Q: What does r2SCAN molecular dynamics give for one impact of a neutral 4 eV Xe atom on clean (111)-oriented platinum surface (impact at 45° to the surface normal on a slab at 0 K, incoming line at perpendicular distances of 1.84 and 1.91 Å from two uppermost Pt atoms, depth positive below the highest host atom and negative above) (remark: one trajectory, not a mean)?
A: The projectile kinetic energy at 1.3 fs is 4.06 eV, the projectile kinetic energy at 27.2 fs is 4.09 eV, the projectile kinetic energy at 53.7 fs is 4.11 eV, the projectile kinetic energy at 80.2 fs is 4.01 eV, the projectile kinetic energy at 107.4 fs is 3.61 eV and the projectile kinetic energy at 136.7 fs is 2.52 eV.

Task: estimate the r2SCAN molecular dynamics result for one impact of a neutral 35 eV Ar atom on bare monoclinic HfO2(-111) slab (incident along the normal, aimed at a point 0.1 Å from the middle of the widest gap between the top atoms, on a line that passes 0.30 Å from O 2.0 Å below the top and 1.78 Å from Hf 1.5 Å below the top, slab at 0 K, depths below the host's highest atom, negative above it) (remark: one trajectory, not a mean).
Answer: projectile kinetic energy at 28.9 fs 11.90 eV, projectile kinetic energy at 39.9 fs 1.78 eV, projectile kinetic energy at 83.1 fs 2.24 eV, projectile kinetic energy at 115.8 fs 4.07 eV, projectile kinetic energy at 130.3 fs 4.26 eV and projectile kinetic energy at 158.8 fs 4.32 eV

Q: What does r2SCAN molecular dynamics give for one impact of a neutral 8 eV He atom on clean (100)-oriented tungsten surface (perpendicular impact on a slab at 0 K, lateral offsets of 0.55 Å from an uppermost W and 1.49 Å from W lying 1.5 Å below the top, depth positive below the highest host atom) (remark: one trajectory, not a mean)?
A: The projectile kinetic energy at 0.7 fs is 7.97 eV, the projectile kinetic energy at 4 fs is 7.90 eV, the projectile kinetic energy at 7.3 fs is 7.74 eV, the projectile kinetic energy at 10.7 fs is 6.72 eV, the projectile kinetic energy at 14.4 fs is 1.11 eV and the projectile kinetic energy at 16.5 fs is 4.64 eV.

Q: What does r2SCAN molecular dynamics give for one impact of a neutral 25 eV Ar atom on clean Si(100)-p(2×2) asymmetric-dimer surface after addition of 13.5 F/nm² (incident along the normal, aimed at a point 0.1 Å from the middle of the widest gap between the top atoms, on a line that passes 1.44 Å from F 0.5 Å below the top and 0.89 Å from Si 3.5 Å below the top, slab at 0 K, depths below the host's highest atom, negative above it) (remark: one trajectory, not a mean)?
A: The projectile kinetic energy at 672.5 fs is 0.54 eV.